Simulation summary

alpha-aluminum(III) oxide, La incorporated on the Al sublattice complexed with La incorporated on the Al sublattice, energetically preferred configuration in each charge state
functional: r2SCAN meta-GGA
remark: not checked against measurements
lowest principal elastic dipole moment at charge 0 (positive sign: defect expands the lattice): 34.7 eV
second-largest principal component of the elastic dipole tensor for charge state 0 (positive if the defect expands the lattice): 67.3 eV
largest principal value of the elastic dipole tensor in charge state 0 (positive for lattice expansion): 70.9 eV

α-quartz silicon(IV) oxide, K interstitial complexed with Mg incorporated on the Si sublattice, energetically preferred configuration in each charge state
functional: DD-r2SCAN
remark: depends on the cell's size; not checked against measurements
lowest principal elastic dipole moment at charge -1 and EF = Ev (positive sign: defect expands the lattice): 3.8 eV
P2 (principal elastic dipole components ordered P1 ≤ P2 ≤ P3, positive = expansive), q = -1, EF = E_VBM: 12.3 eV
highest principal component of the elastic dipole tensor, P_max (charge state -1, Fermi level at the valence band maximum, positive for expansion of the host): 22.0 eV